First-principles data

DFT (r2SCAN) gives FeSbTe (space group No. 14) a volume of 21.4 Å³/atom.
DFT (r2SCAN) predicts that BaIn2Te4 (space group P4/nbm) has a volume of 38.7 Å³/atom.
r2SCAN+rVV10 predicts that Cs2HfO3 (space group No. 63) has a volume of 21.0 Å³/atom.
DFT (PBE) predicts that Rh2Pt7B (space group No. 160) has a volume of 14.5 Å³/atom.